Computed values

When RuO(cymene) adsorbed on Ru(10-15) precovered with 8.9 O per nm² (1.69 nm² cell, cymene: p-cymene) is calculated with rev-vdW-DF2 (remark: this method missed its lab check on clean surfaces; the layer rearranges into a higher form than its reference, and a lower one may exist; a bond is so stretched that an adsorbate may be little more than its pieces; the layer has a lower arrangement that the search missed; the search may have missed a lower arrangement of the layer; it binds differently on the clean surface), the change in adsorption energy from the clean surface (positive if weaker) is 1.50 eV.
We ran r2SCAN+rVV10//rev-vdW-DF2 on MoOCl3(ads) on Al-precovered Mo(110) with an Al areal density of 14.3 × 10^14 cm⁻² (slab area 1.12 × 10⁻¹⁴ cm² per cell) (remark: the same calculation in rev-vdW-DF2 missed its lab check on clean surfaces; it may split as it lands; an adsorbed state may be short-lived) and found that its change in adsorption energy from the clean surface (positive if weaker) is 1.95 eV.
When HF(ads) on F-precovered Rh(111) with an F areal density of 9.9 × 10^14 cm⁻² (slab area 1.01 × 10⁻¹⁴ cm² per cell) is calculated with r2SCAN+rVV10//rev-vdW-DF2 (remark: the same calculation in rev-vdW-DF2 missed its lab check on clean surfaces; an adsorbed state may be short-lived; the slab's lower magnetic state isn't used; it binds differently on the clean surface), the change in adsorption energy from the clean surface (positive if weaker) is -0.67 eV.